At the PBE level, AlInSc₂N₄ (space group C2/m) shows a formation energy of -1.08 eV/atom.

At the LDA level, Au₂RbCsO₄ (space group Amm2) (remark: doubtful: it relaxed to a cell whose proportions differ from the given one's by over 8%) shows a formation energy of -1.05 eV/atom.